Simulation summary

RuIn3 [P42/mnm], (001) surface, ending in half a plane of In over In, from the bulk band edges / r2SCAN / ionisation energy 4.05 eV
beryllium sulfide [P42/mnm, No. 136], (001) surface, top layer BeS, then BeS, from the bulk band edges / HSE06 / ionisation energy 6.90 eV
BaSrAg2P2 [P-3m1, No. 164], (0001) surface, top layer half a layer of Ba, then AgP, from the bulk band edges / r²SCAN+rVV10 (remark: The ionisation energy lies outside the usual range, so it may be wrong) / ionisation energy 1.47 eV
CaVO2 [R-3m, No. 166], (21-34) surface, top layer CaVO2, then CaVO2, from the bulk band edges / r²SCAN+U / ionisation energy 2.50 eV
Cu2Ga2Se3S [C2, No. 5], (11-1) surface, top layer GaSe2, then Cu, from the bulk band edges / HSE06 / ionisation energy 5.72 eV
AlSiSe3 [P-31m, No. 162], (10-13) surface, top layer Se, then Se, half a layer of Si, Se, Al, Se and Se, from the bulk band edges / HSE06 / ionisation energy 6.37 eV
chalcopyrite magnesium germanium arsenide, (101) surface, top layer half a layer of As, then Mg, from the bulk band edges / r2SCAN / ionisation energy 4.66 eV
C12H12Br2N2Zn [P-1, No. 2], (10-1) surface, top layer Br (out of H2Br2), then H (out of CH), H, ZnBr (out of ZnCBr), C (out of C2H), half a layer of C2H2, N, CH (out of C2H), N, C (out of ZnCBr), C (out of CH), CH3, CH, C, C2H, CH2, C, H2Br (out of H2Br2) and C, from the bulk band edges / r²SCAN+rVV10 / ionisation energy 8.27 eV
AgBS2 [C2/c, No. 15], (11-1) surface, top layer S, then Ag, from the bulk band edges / HSE06 / ionisation energy 6.74 eV
Aurivillius-phase barium bismuth niobate, (102) surface, top layer NbO3, then Bi, from the bulk band edges / HSE06 / ionisation energy 5.26 eV
Ca2ScGaTe5 [Cmc21, No. 36], (010) surface, top layer Te, then Te, from the bulk band edges / r²SCAN+rVV10 / ionisation energy 5.56 eV
TlGaI4 [P21/c, No. 14], (001) surface, top layer I, then I, from the bulk band edges / r²SCAN+rVV10 / ionisation energy 6.68 eV
aluminum iodate [P63, No. 173], (11-20) surface, top layer half a layer of Al, then O, from the bulk band edges / r2SCAN / ionisation energy 8.07 eV
SiAsTe3 [R-3, No. 148], (10-17) surface, top layer Te, then Te (out of SiTe), Si (out of SiTe), As, Te and Te, from the bulk band edges / r²SCAN+rVV10 / ionisation energy 4.90 eV
In2O(PO4) [P-1], (01-1) surface, ending in O over O, from the bulk band edges / r2SCAN / ionisation energy 6.89 eV
MgSi2B12 [Pnma, No. 62], (101) surface, top layer B, then SiB3, from the bulk band edges / HSE06 / ionisation energy 5.37 eV
beta-calcium pentafluoroaluminate, (011) surface, top layer half a layer of F, then F, from the bulk band edges / r2SCAN / ionisation energy 9.78 eV
Sr2La2Cr3MoO12 [C2/m, No. 12], (11-3) surface, top layer 4 O, then O, from the bulk band edges / r²SCAN+U / ionisation energy 5.00 eV
Cu2GaBS4 [I-4, No. 82], (101) surface, top layer Cu, then S, from the bulk band edges / HSE06 / ionisation energy 5.87 eV
Zn4CoO5 [P3m1, No. 156], (11-20) surface, top layer Zn4CoO5, then Zn4CoO5, pattern: 1 of 2 that end so, from the bulk band edges / r²SCAN+U / ionisation energy 5.79 eV
hexagonal neodymium phosphate, (10-10) surface, top layer 2 O, then NdP, from the bulk band edges / HSE06 (remark: 4f levels left out) / ionisation energy 8.61 eV
YRuO4 [P21/c, No. 14], (001) surface, top layer O, then Y, from the bulk band edges / HSE06 / ionisation energy 6.11 eV
Dy2CdS4 [Fd-3m], (110) surface, ending in half a plane of Dy over S, from the bulk band edges / HSE06 (remark: 4f levels left out) / ionisation energy 5.93 eV
ZnNiPdF6 [P-31c], (10-12) surface, ending in 2 F over 2 F and ZnNi, from the bulk band edges / HSE06 / ionisation energy 8.40 eV
CuMg2O3 [C2/m], (20-1) surface, ending in O over Mg, from the bulk band edges / r2SCAN / ionisation energy 4.18 eV
KNa2FeO3 [Pnma, No. 62], (110) surface, top layer KFeO, then Na4O4, from the bulk band edges / r²SCAN+U / ionisation energy 3.84 eV
C14H28Cu2O20 [P-1, No. 2], (010) surface, top layer HO (out of H2O), then H (out of H2O) and H, from the bulk band edges / HSE06 / ionisation energy 6.22 eV
monoclinic strontium carbide, (111) surface, top layer C, then Sr, from the bulk band edges / r2SCAN / ionisation energy 5.49 eV
Hf3GeO8 [P-43m, No. 215], (110) surface, top layer HfGeO4, then 2 O, from the bulk band edges / HSE06 / ionisation energy 7.80 eV
MgIn2SnAs4 [I-42m], (110) surface, ending in In2As2 over MgSnAs2, from the bulk band edges / HSE06 / ionisation energy 5.48 eV
SrTi2O5 [C2, No. 5], (20-1) surface, top layer half a layer of Sr, then O, from the bulk band edges / r2SCAN / ionisation energy 5.15 eV
Sr6ZrO8 [Fm-3m, No. 225], (210) surface, top layer ZrO2 (out of Sr2ZrO2), then O, from the bulk band edges / HSE06 / ionisation energy 5.70 eV